Calculated properties

| formula | space group | functional | remark | net magnetic moment μ [Bohr magnetons per atom] |
|---|---|---|---|---|
| Li<sub>3</sub>Ge<sub>2</sub> | P4/mbm | DFT-PBEsol | - | 0.00 |
| AlGa<sub>3</sub>HgMg<sub>5</sub> | R3m | DFT-PBE | - | 0.00 |
| Al<sub>3</sub>Fe<sub>8</sub>B<sub>6</sub> | Cmmm | DFT (r2SCAN) | - | 0.85 |
| Ag2PbO2 | C2/c | DFT (r2SCAN) | - | 0.00 |
| SnNi<sub>3</sub>NaS<sub>2</sub> | R-3m | DFT (r2SCAN) | the magnetic order is undecided | 0.00 |
| Ta<sub>3</sub>SbS<sub>6</sub> | Cm | DFT (r2SCAN) | - | 0.00 |
| InTcHf<sub>2</sub> | P4/mmm | DFT (r2SCAN) | - | 0.00 |
| LiMgAgIn | F-43m | DFT (r2SCAN) | - | 0.00 |
| PbCdY | P-62m | DFT (r2SCAN) | - | 0.00 |
| SnPb<sub>5</sub>Na<sub>2</sub> | P4/mmm | r2SCAN+rVV10 | - | 0.00 |
| YTiSi | P4/nmm | DFT (r2SCAN) | - | 0.15 |
| YLi<sub>2</sub>CsF<sub>6</sub> | Fm-3m | hybrid DFT (HSE06) | - | 0.00 |